1. dissociation of adsorbed HCOOH into adsorbed CHOH and O on N(CH3)2-precovered Mo(321) (3.6 N(CH3)2 per nm²), in-plane cell area 1.11 nm²: r2SCAN+rVV10//rev-vdW-DF2 (remark: the same calculation in rev-vdW-DF2 missed its lab check on clean surfaces' barriers; any barrier to entering the layer is left out) transition-state energy relative to the gas-phase reactant -1.26 eV
2. Ru(acac)3(ads) → Ru(CH3C(O)CHC(CH2)O)(acac)2(ads) + H(ads) on C2H5-precovered Ru(0001) (3.1 C2H5/nm²), 1.59 nm² cell, acac: acetylacetonate: optB88-vdW//rev-vdW-DF2 (remark: the same calculation in rev-vdW-DF2 missed its lab check on clean surfaces' barriers; any barrier to entering the layer is left out) transition-state energy relative to the gas-phase reactant -2.35 eV